| formula | system | theory | remark | result |
|---|---|---|---|---|
| low-cristobalite SiO2(101) with 4.9 single silanol groups per square nanometre | reaction O-Zr(C5H5)(NMe2)2* + H → O-Zr(C5H5)(NMe2)* + HNMe2 (ligand's removal by a hydrogen atom; following O-H* + ZrCp(NMe2)3 → O-Zr(C5H5)(NMe2)2* + HNMe2; the grafted Zr is bonded to one O of the surface), 1.63 nm² cell | RPBE//r2SCAN+rVV10 | not checked against measurements; other bonds change too | activation energy of the reverse reaction starting from the adsorbed products 1.16 eV; overall reaction barrier, maximum energy rise from any state to a subsequent state, including product desorption 0.20 eV |
| otherwise H-covered Si(110) | reaction GeH3C4H9(g) → GeH2C4H9* + H* (dissociative adsorption) at two bonded surface atoms (bare Si and bare Si), 1.25 nm² cell | rev-vdW-DF2//r2SCAN+rVV10 | r2SCAN+rVV10 missed its lab check on barriers; other bonds change too; the product isn't quite the equation's | reverse barrier height E_b,rev 0.99 eV |
| host-network oxygen near the interface of a-InGaZnO4 covered by a-SiO2 (model 2) | 4.4 Å into the amorphous InGaZnO4 from interface 2, total charge +1, reaction: O-H → H on another O, sought towards the channel's middle | r2SCAN | one path at one site in one model; the end is hardly a minimum; not checked against measurements | back-reaction barrier, E_b,rev 0.01 eV; ΔE_rxn 0.92 eV |
| clean (10-10)-oriented slab of wurtzite ZnO | ligand transfer O* + Htfac → O-H* + tfac* (tfac = trifluoroacetylacetonate), which hands tfac to a top Zn atom (originally bonded to 3 O), 1.34 nm² cell | ωB97M-V//r2SCAN+rVV10 | not checked against measurements; a higher saddle may lie on the way; a lower path may exist; the saddle covers only a later part of the step; the saddle covers only part of the step; the saddle may be that of another motion | transition-state energy relative to the final state, E_TS − E_FS 0.27 eV |
| near-interface Si dangling bond with three O back-bonds at SiO2/Si-strained Si0.75Ge0.25(001) | 3.6 Å into the amorphous SiO2 from interface 2, total charge 0, reaction: Si-H + H2O → Si-OH + H2 | r2SCAN | one path at one site in one model; the products have a lower arrangement; not checked against measurements | back-reaction barrier, E_b,rev 2.00 eV; ΔE_rxn -0.49 eV |
| H-terminated Si(001)-(2×1) except at the reaction site | reaction AsH2* + H* → AsH* + H2(g) (elimination from an adsorbed fragment; the group's H leaves with the other site's H) at the two atoms of one dimer (Ge-AsH2 and Ge-H), 2.36 nm² cell | rev-vdW-DF2//r2SCAN+rVV10 | not checked against measurements; a spin crossing wasn't calculated; its electronic state is in doubt; the path's product lies well above the lowest | activation energy of the reverse reaction starting from the adsorbed products -0.05 eV |
| bare TiN(100) | etch step *Ti + *NH2 + HF(g) → *Ti-F + NH3(g) (HF turning NH2 into NH3; once the site has reacted with 2 HF), 1.16 nm² cell | RPBE//r2SCAN+rVV10 | not checked against measurements; a barrierless path may exist; a higher saddle may lie on the way; its electronic state is in doubt; the saddle covers only a later part of the step; the saddle covers only part of the step | E_a,rev (from the adsorbed products) 0.21 eV |
| a C dangling bond (backed by three Si) near the interface of Al2O3 on 4H-SiC(0001) | 1.0 Å into the 4H-SiC from interface 2, the C face, (000-1), of 4H-SiC against Al2O3, total charge 0, reaction: C-H → bare C + H in a nearby bond | HISS | one path at one site in one model; the atom ends bonded to another, not bare; the bonds that change differ from those named; the products have a lower arrangement; the same calculation in HSE06 missed its lab check | back-reaction barrier, E_b,rev 1.60 eV; ΔE_rxn 1.69 eV |
| an O vacancy near the interface of amorphous Al2O3 on amorphous In3GaZn2O8 | 2.1 Å into the amorphous Al2O3 from interface 2, total charge +1, reaction: H in the O vacancy → the vacancy + H on a nearby anion | HSE06 | one path at one site in one model; the products have a lower arrangement; not checked against measurements | back-reaction barrier, E_b,rev 0.53 eV; ΔE_rxn 2.37 eV |
| O vacancy near the interface of amorphous HfO2 on one-layer MoS2 | 3.1 Å into the amorphous HfO2 from interface 1, total charge +1, reaction: H in the O vacancy → the vacancy + H on a nearby anion | HSE06+D3(BJ) | one path at one site in one model; the products have a lower arrangement; not checked against measurements | back-reaction barrier, E_b,rev 0.47 eV; ΔE_rxn 1.96 eV |
| chlorinated α-Al2O3(0001), with 5.1 terminal Cl and 5.1 bridging OH per nm² | etch step *AlCl + *O + HF(g) + HF(g) → *AlCl-F + *O-H + HF(g) (HF splitting its H-F bond over AlCl and O, with a second HF as the proton's relay), 1.37 nm² cell | r2SCAN+rVV10 | not checked against measurements; a higher saddle may lie on the way; the saddle covers only a later part of the step; the saddle covers only part of the step | reverse barrier height measured from the adsorbed product state 0.34 eV |
| Mo(110) whose terrace holds 3.6 F atoms per nm² | etch step *MoOF2 + *F → MoOF3(g) (the Mo is an adatom, and takes F from the terrace), 1.12 nm² cell | rev-vdW-DF2//r2SCAN+rVV10 | not checked against measurements; a structure isn't fully relaxed | E_a,rev (from the adsorbed products) 0.11 eV |
| Si-centred dangling bond with O₂Si back-bonds near the interface of SiO2 grown on Si(111) | 1.4 Å into the amorphous SiO2 from interface 1, total charge 0, reaction: Si• + NH3 → Si-NH2 + H | RPBE | one path at one site in one model; the released atom ends up bonded, not free; an end point may not be fully relaxed; more than one step, with one saddle converged; the path dips below its end; not checked against measurements | back-reaction barrier, E_b,rev 0.75 eV |
| Ge(100)-(2×1), with one Br on each dimer atom | etch step (*Ge)GeBr3 → *GeBr + GeBr2(g) (GeBr2 leaving; once the site has reacted with 2 Br2), 1.28 nm² cell | rev-vdW-DF2//r2SCAN+rVV10 | r2SCAN+rVV10 missed its lab check on barriers; includes the strain of a crowded layer; may include the relief of strain in an etched pit; other bonds change too | reverse barrier height measured from the adsorbed product state 0.91 eV |
| dangling bond of N3≡Ga• type near the SiO2 interface with both polar faces of Al0.25Ga0.75N | 0.6 Å into the Al0.25Ga0.75N from interface 1, the metal face, (0001), of Al0.25Ga0.75N against SiO2, total charge 0, reaction: Ga• + HCl → Ga-Cl + H | RPBE | one path at one site in one model; the released atom ends up bonded, not free; an end point may not be fully relaxed; may include a change elsewhere in the stack; more than one step, with one saddle converged; not checked against measurements | back-reaction barrier, E_b,rev 0.93 eV |
| oxygen vacancy near the a-HfO2/a-InGaZn4O7 interface | 2.7 Å into the amorphous InGaZn4O7 from interface 1, total charge 0, reaction: the O vacancy + H2 → 2 H on its cations | r2SCAN+rVV10 | one path at one site in one model; may include a change elsewhere in the stack; a lower spin state wasn't relaxed; not checked against measurements | back-reaction barrier, E_b,rev 1.12 eV |